First-principles data

The band of the C-C stretch of CH2 bonded to C and O (mixed with the rock of CH2 bonded to C and O; one mode per cell) at the reacting site after the step O-HfCl3* + glycol → O-HfCl2(OCH2CH2OH)* + HCl (earlier: HfCl4 binds at O-H and loses Cl as HCl) on α-cristobalite SiO2(101) surface with 4.9 single silanol groups per nm² (cell covering 1.6 square nanometres) was studied in rev-vdW-DF2 (remark: the product may have lower forms), where its d_avg of the bonds involved in the stretching mode equals 1.517 Å.